{"formula": "amorphous SiO2 with 4.1 OH per nm²", "case": "band of the Si-O stretch of OH bonded to Si (mixed with the motion of the slab's own bonds; 4 modes per cell) at the reacting site before the step O-H* + SiMe2(NMe2)2 → O-SiMe(NMe2)2* + CH4, 1.5 nm² cell", "xc": "rev-vdW-DF2", "remark": "such values missed their lab check in r2SCAN+rVV10; one small patch, and a learned potential made the glass", "harmonic wavenumber (intensity-weighted mean) [cm-1]": 935}
{"formula": "reaction cyclo[C(CH2CH3)(Si)CHCHCHCH]* → (EtCp)* + Si* on Ni/Si-terminated NiSi(111)", "xc": "r²SCAN+rVV10//rev-vdW-DF2", "remark": "the same calculation in rev-vdW-DF2 missed its lab check", "activation barrier from the adsorbed reactant [eV]": 0.40}
{"formula": "reaction Ir(MeCp)(chd)* + O* → Ir(cyclo[CH2CHCHCHCHCH])(MeCp)* + OH* on Ir(211)", "case": "chd: 1,3-cyclohexadiene", "xc": "RPBE//rev-vdW-DF2", "remark": "a much lower path may exist", "activation barrier from the separately adsorbed reactants [eV]": 2.12}
{"formula": "isolated neutral Cu–Ir atom pair", "case": "lowest state identified, atoms colliding head-on, vs. initial relative kinetic energy", "xc": "scalar-relativistic ωB97M-V", "remark": "not checked against measurements; lacks spin-orbit coupling, which matters here", "distance of closest approach (at 1 eV) [Å]": 1.827, "distance of closest approach (at 3 eV) [Å]": 1.734, "distance of closest approach (at 10 eV) [Å]": 1.557, "distance of closest approach (at 30 eV) [Å]": 1.340, "distance of closest approach (at 100 eV) [Å]": 1.091}
{"formula": "the gas-phase reaction Mo(CO)5 + Si(OH)(CH3)(OSiH3)2 → MoH(OSi(CH3)(OSiH3)2)(CO)5", "case": "second reactant: a molecular model of a silanol beside a methyl; surface modeled: a low-k organosilicate", "xc": "r²SCAN-D4//ωB97X-D3(BJ)", "remark": "not checked against measurements", "activation enthalpy at 298 K (from separated reactants, singlet path) [kJ/mol]": 60.5}
{"formula": "1,3-cyclohexadiene adsorbed on Ru(10-15)", "case": "1.69 nm² cell, chd: 1,3-cyclohexadiene", "xc": "rev-vdW-DF2", "work function (2.4 per nm²) [eV]": 3.78, "mean Bader charge per adsorbate (2.4 per nm²) [e]": -0.35, "work function (3.0 per nm²) [eV]": 3.64, "mean Bader charge per adsorbate (3.0 per nm²) [e]": -0.40}
{"formula": "gaseous Ti(SH)4", "xc": "PBE0-D3(BJ)", "dipole moment [D]": 0.00, "HOMO energy [eV]": -7.90, "calculated HOMO-LUMO gap [eV]": 4.89, "zero-point energy [kJ/mol]": 93.7, "standard entropy at 298 K [J/(mol K)]": 420, "harmonic wavenumber of the strongest infrared band [cm-1]": 395}
{"formula": "pristine (0001) facet of Co", "case": "ordered monolayer of the thiol C4H10S (R-SH → RS* + ½ H2, R = butyl)", "xc": "r²SCAN+rVV10 on rev-vdW-DF2 geometries", "remark": "this kind of calculation missed its lab check", "packing density with the lowest energy per molecule (out of 3.81, 4.76 and 5.44) [molecules/nm²]": 5.44}
{"formula": "isolated neutral F–Cl atom pair", "case": "lowest state identified, atoms colliding head-on, vs. initial relative kinetic energy", "xc": "scalar-relativistic ωB97M-V", "remark": "not checked against measurements", "distance of closest approach (at 1 eV) [Å]": 1.272, "distance of closest approach (at 3 eV) [Å]": 1.216, "distance of closest approach (at 10 eV) [Å]": 1.098, "distance of closest approach (at 30 eV) [Å]": 0.944, "distance of closest approach (at 100 eV) [Å]": 0.749, "distance of closest approach (at 300 eV) [Å]": 0.563}
{"formula": "gaseous GeMe(SiH3)⁻", "case": "doublet, anion of: methyl(silyl)germanium", "xc": "ωB97X-D3(BJ)", "zero-point energy [eV]": 1.608}
{"formula": "the aqueous conversion of [Mn(NO3)(H2O)5]⁺ (octahedral, sextet, ligand bound by 1 O) to [Mn(NO3)(H2O)4]⁺ (octahedral, sextet, ligand bound by 2 O)", "case": "balanced by liquid water; ligand, in any protonation state: nitrate", "xc": "ωB97M-V/SMD//B3LYP-D4 with no outer waters", "remark": "not checked against measurements", "standard Gibbs energy change at 25 °C [kJ/mol]": -1.4}
{"formula": "t-ZrO2 (110) slab in vacuum (P42/nmc, 6 cation layers)", "case": "Miller indices referred to a 3.6 × 3.6 × 5.2 Å cell, under +3% biaxial strain, clean surfaces, symmetry-constrained", "xc": "r²SCAN+rVV10", "remark": "not checked against measurements", "in-plane stress along the cell's 5.24 Å edge (of the equally strained bulk crystal, positive if tensile) [GPa]": 12.71, "in-plane stress perpendicular to the cell's 5.24 Å edge (of the equally strained bulk crystal, positive if tensile) [GPa]": 8.14, "in-plane shear stress magnitude along the cell's 5.24 Å edge (of the equally strained bulk crystal) [GPa]": 0.01}
{"formula": "Ge substituting for one Si atom at a depth of 1.9 Å in Si-terminated NbSi2(10-12)", "xc": "RPBE on rescaled rev-vdW-DF2 geometries", "remark": "the same calculation in rev-vdW-DF2 missed its lab check on pure metals", "substitution energy (Ge taken from solid Ge, Si returned to solid Si) [eV]": 0.54, "segregation energy (from the like site 4.1 Å deep, negative if this site is favored) [eV]": 0.08}
{"formula": "a shorted capacitor of polar (Pca21) Hf0.5Zr0.5O2 (111) between V-ended VN(111) electrodes", "case": "6 cation planes thick, ordered alloy, rock-salt VN strained to fit the film, abrupt single-domain model, polarization counted from cubic fluorite, planes counted from the interface that the polarization points away from", "xc": "r²SCAN+rVV10", "remark": "not checked against measurements; the electrode is strained by up to 6.9%; an electrode reconstructed", "density of states at the Fermi level in cation plane 1 [per eV per cation]": 0.080, "density of states at the Fermi level in cation plane 2 [per eV per cation]": 0.0045, "density of states at the Fermi level in cation plane 3 [per eV per cation]": 0.00033, "density of states at the Fermi level in cation plane 4 [per eV per cation]": 0.00051, "density of states at the Fermi level in cation plane 5 [per eV per cation]": 0.0070, "density of states at the Fermi level in cation plane 6 [per eV per cation]": 0.099}
{"formula": "Langmuir–Hinshelwood reaction HI(a) + O(a) → OH(a) + I(a) on the Si-terminated (011) face of IrSi (Miller indices for b < a < c)", "xc": "RPBE//rev-vdW-DF2", "activation barrier from the separately adsorbed reactants [eV]": 0.13}
{"formula": "one N2 molecule on free-standing pristine monolayer 1H-MoS2", "xc": "HSE06-D3(BJ) on r²SCAN+rVV10 geometries", "remark": "r2SCAN+rVV10 missed its lab check on the few such cases measured", "adsorption energy (in its physisorption well, negative if bound) [eV]": -0.141}
{"formula": "H-terminated Si0.5Ge0.5(100)-(2×1) with one H per dimer atom", "case": "etch step (*Si)2SiF2 + HF(g) → (*Si)SiF3 + *SiH (HF breaking the Si-Si back bond; once the site has reacted with 1 HF), central Si, starting bonds to F/F/Si/Si = 1.60/1.61/2.34/2.35 Å, dissociation of the 2.35 Å bond, 1.22 nm² per cell", "xc": "rev-vdW-DF2//r²SCAN+rVV10", "remark": "not checked against measurements; one random arrangement of the alloy", "adsorption energy before reaction (negative if bound) [eV]": -0.27, "reaction energy (from the separated reactants to the product) [eV]": -1.10}
{"formula": "Rh_5 cluster supported on a MoTe2 monolayer", "case": "lowest-energy isomer identified, without surface reaction", "xc": "r²SCAN+rVV10", "remark": "this method missed its lab check", "binding energy per atom against isolated adatoms (positive if bound) [eV]": 0.69, "energy to detach one atom as an isolated adatom [eV]": 0.90, "energy per atom relative to the bulk metal [eV]": 2.04, "binding energy per atom against free atoms (positive if bound) [eV]": 3.75}
{"formula": "GaN", "sg": "P63mc", "case": "wurtzite structure, in biaxial tension in (0001), equal strains in the plane, free along its normal", "xc": "DFT (r2SCAN)", "stiffness of the softest long-wavelength acoustic wave (at 14% biaxial strain) [GPa]": 27.7}
{"formula": "gaseous SnMeBr3⁺", "case": "doublet, cation of: tribromo(methyl)tin", "xc": "ωB97X-D3(BJ)", "Hirshfeld charge on the Sn atom [e]": 0.60, "Hirshfeld charge on the methyl ligand [e]": 0.11, "least positive Hirshfeld charge on one Br atom [e]": 0.01, "most positive Hirshfeld charge on one Br atom [e]": 0.14, "Hirshfeld spin population on the Sn atom": 0.01, "Hirshfeld spin population on the methyl ligand": 0.00}
{"formula": "scandium-doped wurtzite GaN (41.7% of cation sites)", "case": "(0001) epitaxial film, biaxial strain of 0%, alloy modelled by one Ga28Sc20N48 SQS, spatially uniform P reversal passing through hexagonal BN-like layers", "xc": "r²SCAN+rVV10", "volume per cation site (at the transition state) [Å³]": 22.97, "c/a ratio (at the transition state)": 1.433, "calculated band gap (at the transition state) [eV]": 2.21}
{"formula": "polar Pca2₁ phase of ZrO2 with 3.12 cat.% Ba and compensating vacancies on 1.56% of O sites", "case": "(001) epitaxial film, biaxial strain of 0%, alloy modelled by one Zr31BaO63 SQS, spatially uniform switching by oxygen transit through the metal planes, via Pbcm", "xc": "r²SCAN+rVV10", "remark": "this method missed its lab check; real films switch at far lower fields", "intrinsic coercive field from the path's steepest slope (forward) [MV/cm]": 15.0, "intrinsic coercive field from the path's steepest slope (backward) [MV/cm]": 14.3}
{"formula": "bare Mo(110)", "case": "surface Mo atom (bonded to H and 10 Mo, and to S of the adsorbate; 0.1 Å above the adsorbate-free surface's top heavy atom) beside reacted PhSH (split into C6H5S (on Mo) and H (on Mo)), coverage 0.89 per nm²", "xc": "r²SCAN+rVV10", "remark": "other products may be lower", "bond length Mo-H [Å]": 2.01, "shortest bond length Mo-Mo [Å]": 2.68, "longest bond length Mo-Mo [Å]": 3.18, "bond length Mo-S (to the adsorbate) [Å]": 2.53}
{"formula": "CoCp2 adsorbed on bare AlN(10-10)", "case": "molecular adsorption, coverage 1.08 nm⁻²", "xc": "HSE06-D3//r²SCAN+rVV10", "remark": "not checked against measurements; partly dissociated, with a bond stretched by over 18%; a dense layer's value rather than a lone molecule's; at best metastable, as a reacted form is lower in r2SCAN+rVV10", "adsorption energy (negative if bound) [eV]": -2.27}